First-principles data

AgPtO3 in R-3; r2SCAN; λ at the reflectance dip: 640 nm; reflectance at the local minimum of the reflection spectrum: 14 %
Rh5AuGa4 in P4/mmm; r2SCAN; λ at the reflectance dip: 610 nm; reflectance at the local minimum of the reflection spectrum: 50 %
CaNiAsH2 in P63/mmc; r2SCAN; λ at the reflectance dip: 660 nm; reflectance at the local minimum of the reflection spectrum: 34 %
ScNiRu2C in P4/mmm; r2SCAN; λ at the reflectance dip: 490 nm; reflectance at the local minimum of the reflection spectrum: 48 %
Y2Ir4ZnGa3 in P-4m2; r2SCAN; λ at the reflectance dip: 510 nm; reflectance at the local minimum of the reflection spectrum: 53 %
BaRhAgSb2 in P4/nmm; r2SCAN+rVV10; λ at the reflectance dip: 520 nm; reflectance at the local minimum of the reflection spectrum: 29 %
Pt4AuSe8 in F-43m; r2SCAN; λ at the reflectance dip: 660 nm; reflectance at the local minimum of the reflection spectrum: 39 %
Ag2Te2S in C2/m; r2SCAN+rVV10; λ at the reflectance dip: 530 nm; reflectance at the local minimum of the reflection spectrum: 22 %
LiTeI4 in Cccm; r2SCAN+rVV10; λ at the reflectance dip: 430 nm; reflectance at the local minimum of the reflection spectrum: 36 %
ScPtAu2 in I4/mmm; r2SCAN; λ at the reflectance dip: 460 nm; reflectance at the local minimum of the reflection spectrum: 49 %
YMg2Au4Ga in R-3m; r2SCAN; λ at the reflectance dip: 670 nm; reflectance at the local minimum of the reflection spectrum: 65 %
ScAgAs2 in P4/nmm; r2SCAN; λ at the reflectance dip: 470 nm; reflectance at the local minimum of the reflection spectrum: 46 %
Zr4Ru5Al in P4/mmm; r2SCAN; λ at the reflectance dip: 620 nm; reflectance at the local minimum of the reflection spectrum: 49 %
Ba2NiIrSi2 in P-4m2; r2SCAN+rVV10; λ at the reflectance dip: 450 nm; reflectance at the local minimum of the reflection spectrum: 32 %
ordered Ba0.2Ca0.8Mg in P4/mmm; r2SCAN; λ at the reflectance dip: 390 nm; reflectance at the local minimum of the reflection spectrum: 53 %
NiZn2In in Cmcm; r2SCAN; λ at the reflectance dip: 520 nm; reflectance at the local minimum of the reflection spectrum: 59 %
NiAlSn in F-43m; r2SCAN; λ at the reflectance dip: 660 nm; reflectance at the local minimum of the reflection spectrum: 27 %
Ag2HgSnSe2S2 in Fmm2; r2SCAN+rVV10; λ at the reflectance dip: 440 nm; reflectance at the local minimum of the reflection spectrum: 23 %
V4Mn3Ga in Pmmm; r2SCAN; λ at the reflectance dip: 570 nm; reflectance at the local minimum of the reflection spectrum: 47 %
CaAg2Al2 in I4/mmm; r2SCAN; λ at the reflectance dip: 410 nm; reflectance at the local minimum of the reflection spectrum: 48 %
HfNb15 in Pm-3m; r2SCAN; λ at the reflectance dip: 570 nm; reflectance at the local minimum of the reflection spectrum: 51 %
WCr2Al in Fm-3m; r2SCAN; λ at the reflectance dip: 660 nm; reflectance at the local minimum of the reflection spectrum: 48 %
NdIr3B2 in P6/mmm; r2SCAN; λ at the reflectance dip: 430 nm; reflectance at the local minimum of the reflection spectrum: 43 %
Ba2Ga4AlGe3 in P-4m2; r2SCAN; λ at the reflectance dip: 630 nm; reflectance at the local minimum of the reflection spectrum: 56 %
Fe7Co in Pmmm; r2SCAN; λ at the reflectance dip: 390 nm; reflectance at the local minimum of the reflection spectrum: 49 %
Cr4AuGaC2 in P-6m2; r2SCAN; λ at the reflectance dip: 420 nm; reflectance at the local minimum of the reflection spectrum: 43 %
Y3Ag3Ge2Si in P-62m; r2SCAN; λ at the reflectance dip: 480 nm; reflectance at the local minimum of the reflection spectrum: 46 %
Y3PdCd3Ge2 in P-62m; r2SCAN; λ at the reflectance dip: 540 nm; reflectance at the local minimum of the reflection spectrum: 44 %
Y2CH2 in P-3m1; r2SCAN; λ at the reflectance dip: 400 nm; reflectance at the local minimum of the reflection spectrum: 17 %
BaCaPd4 in F-43m; r2SCAN; λ at the reflectance dip: 440 nm; reflectance at the local minimum of the reflection spectrum: 42 %
Rh4CuAl3 in R-3m; r2SCAN; λ at the reflectance dip: 540 nm; reflectance at the local minimum of the reflection spectrum: 47 %
SrPdSi2 in Cmcm; r2SCAN; λ at the reflectance dip: 460 nm; reflectance at the local minimum of the reflection spectrum: 34 %